| Crystal | Symmetry | Case | Method | Work function [eV] |
|---|---|---|---|---|
| Zn5Co2La | Immm | (010) surface, 3.6 Å slab | DFT (LDA) | 4.2 |